DFT results

r2SCAN predicts that Sr2Pd3PtIn4 [P-4m2] has a DOS(E_F) of 0.47 per eV per atom.